Computed values

DD-RSH-CAM predicts that Ag8Te23SI8 (P1, #1) has a calculated widest gap near the Fermi level of 1.863 eV and a calculated gap between filled and empty levels of 1.863 eV.
rVV10 gives substitutional As on the Te site in 1T-silicon ditelluride (P-3m1, #164) (site fraction 1/36) a substitution energy of 0.46 eV.
r²SCAN predicts that a (010)-oriented surface of ordered HfTa0.5Nb0.5O4 (Cmm2, #35) (10.2 Å thin film) has a mean distance to the nearest neighbour of 1.970 Å, a distance between the film's outermost nuclei of 9.384 Å and a shortest distance between two atoms of 1.857 Å.
rev-vdW-DF2 gives ordered MoSnSe2.5S1.5 (Pm, #6) a density of states within about 0.4 eV of the Fermi level of 0.430 states/eV per atom and an energy of mixing from MoSnS4 and MoSnSe4 in the Pmmn structure of -3.416 meV/atom.
r²SCAN predicts that Nb8As3P5 (Pmm2) has an energy of formation of -0.98 eV per atom.
PET-OMat-S (machine-learned potential) gives Al4Ni5Sc (P4/mmm, #123) an energy of formation of -0.61 eV per atom.
r²SCAN predicts that a (100)-oriented surface of calcium tungstate (I41/amd, #141) (3.7 Å thin film) has a surface energy of 0.47 J/m².
PET-OMat-S (machine-learned potential) gives substitutional Co on the Fe site in Ga5Fe (I4/mcm, #140) (site fraction 1/8) a substitution energy of -0.45 eV.
rVV10 predicts that neutral antisite Se on the W sublattice (next to 6 S) in VW3S6Se2 (Imm2, #44) (24-atom cell, μi = μi(pure element)) has a defect formation energy of 4.64 eV.
r²SCAN predicts that substitutional Hg on the Zn site in Zn2MgO3 (I4/mmm, #139) (site fraction 1/10) has a lattice constant a of 3.043 Å, a lattice constant c of 12.88 Å, a mean distance from the doped site to its 6 nearest neighbours of 2.310 Å and a change in volume per atom of 3.656 %.
WC gives the (110) surface of Sc5PdGa4 (P4/mmm) (9.4 Å film) a work function of 3.49 eV.
MACE-MPA-0 (machine-learned potential) predicts that Ga substituting for Al in Ba2Pd6AlAs (R-3m) (1 in 4) has a substitution energy of 0.24 eV.
BEEF-vdW gives a neutral native Te interstitial in Pt2Te3 (R-3c, #167) (supercell of 30 atoms, under tellurium-rich conditions) (remark: doubtful: it includes the strain energy of another functional's geometry) a defect formation energy of 2.51 eV.
r²SCAN gives a (110)-oriented surface of AlGaFe (I4mm, #107) (10.7 Å thin film) a largest spin moment on one atom of 2.416 μB.
r²SCAN gives a neutral vacant P site in Zr4PN2 (Cmcm, #63) (28-atom cell, μi = μi(pure element)) a defect formation energy of 3.34 eV.
r²SCAN predicts that a neutral Pd vacancy (site 4 of 4) in TiMoPd6 (Pmm2) (32-atom cell) has a density of states within about 0.4 eV of the Fermi level of 0.667 states/eV per atom.